Computed values

Task: estimate the DFT-PBE result for TiMo2 (space group No. 69) (-1% uniaxial strain along [010]).
Answer: longest distance from Ti to its first shell of neighbours 2.759 Å and mean transverse strain 0.321 %

Task: estimate the DFT-PBEsol result for TiTaAl6 (space group No. 12) (-2% biaxial strain in the (001) plane).
Answer: longest distance from Ti to its first shell of neighbours 2.880 Å and strain normal to the (001) plane 1.244 %

Q: What does DFT-r2SCAN give for HfTi3Si4 (space group No. 6) (-1% biaxial strain in the (001) plane)?
A: The longest distance from Ti to its first shell of neighbours is 2.833 Å and the strain normal to the (001) plane is 0.852 %.

Q: What does DFT-PBEsol give for HfWTi2O8 (space group C222) (+1% biaxial strain in the (001) plane)?
A: The longest distance from Ti to its first shell of neighbours is 2.038 Å and the strain normal to the (001) plane is -1.233 %.